Formula & Case & Theory & Remark & Bulk energy difference ΔE, parent phase minus monoclinic (P21/c) phase [meV per cation] \\
\hline
vacuum-separated HfO2 (100) slab containing 8 cation planes and constructed from the tetragonal structure (space group P42/nmc) & clean (1×2) slab, indexed to a 3.6 Å × 3.6 Å × 5.2 Å cell & r²SCAN on r²SCAN+rVV10 geometries & not checked against measurements & 147.5 \\
vacuum-separated ZrO2 (001) slab containing 8 cation planes and constructed from the tetragonal structure (space group P42/nmc) & indexed with a = 3.6 Å, b = 3.6 Å, c = 5.2 Å, coverage of 2 H2O per 26 Å² on each surface & LDA on r²SCAN+rVV10 geometries & not checked against measurements & 54.7 \\